Simulation summary

- Ta4V6GeSi (P-3m1), +2% biaxial strain in the (0001) plane: r2SCAN meta-GGA unit-cell edge length a 5.045 Å, c-axis length 8.218 Å, theoretical density 10.36 g cm⁻³, mean nearest-neighbour distance 2.613 Å, shortest center-to-vertex distance in the V coordination polyhedron 2.431 Å, largest V–ligand distance in the first coordination shell 2.614 Å